Task: estimate the DFT-PBEsol result for Ni_2 on the (101) surface of α-cristobalite SiO$_2$ bearing 4.9 F atoms per nm² (adsorbed without reacting with the surface) (remark: the same calculation in r2SCAN+rVV10 missed its lab check; rests on an intact structure that is metastable against reacting with the surface; the flat form isn't level).
Answer: energy of the heaped or upright form less the flat-lying form 0.23 eV

Q: What does RPBE give for Ni_4 on O-terminated TiN(111), O filling every site of the next N layer (adsorbed without reacting with the surface) (remark: the same calculation in r2SCAN+rVV10 missed its lab check; an idealized termination)?
A: The energy of the heaped or upright form less the flat-lying form is -0.85 eV.

Q: What does r2SCAN+rVV10 give for Ru5 cluster on freestanding monolayer MoS$_2$ with one in 16 top S atoms missing (adsorbed without reacting with the surface) (remark: this method missed its lab check)?
A: The energy of the heaped or upright form less the flat-lying form is -1.31 eV.

Q: What does r2SCAN+rVV10 give for Ag_6 cluster on the clean distorted cubic TaN(100) surface (adsorbed without reacting with the surface) (remark: this method missed its lab check; the slab's magnetism may be an artefact; a soft, vacancy-free slab, unlike the real crystal)?
A: The energy of the heaped or upright form less the flat-lying form is 0.53 eV.

Q: What does rev-vdW-DF2 give for a 6-atom Mg cluster on bare α-Al2O3(0001) (unreacted with the surface) (remark: the same calculation in r2SCAN+rVV10 missed its lab check; the flat form isn't level)?
A: The energy of the heaped or upright form less the flat-lying form is 0.84 eV.

Task: estimate the r2SCAN+rVV10 result for Cu_3 cluster on 1L-WS$_2$ (adsorbed without reacting with the surface) (remark: this method missed its lab check; the program warned about an electronic state).
Answer: energy of the heaped or upright form less the flat-lying form -0.15 eV

Task: estimate the DFT-PBEsol result for a 4-atom Ta cluster on Si(111), with one CH3 on each top Si atom (unreacted with the surface) (remark: the same calculation in r2SCAN+rVV10 missed its lab check; may include a change of the surface itself; rests on an intact structure that is metastable against reacting with the surface).
Answer: energy of the heaped or upright form less the flat-lying form -1.09 eV

Task: estimate the HSE06+D3(BJ)//r2SCAN+rVV10 result for a 4-atom Mo cluster on a single sheet of h-BN (adsorbed without reacting with the surface) (remark: the same calculation in r2SCAN+rVV10 missed its lab check; the flat form isn't level).
Answer: energy of the heaped or upright form less the flat-lying form -0.57 eV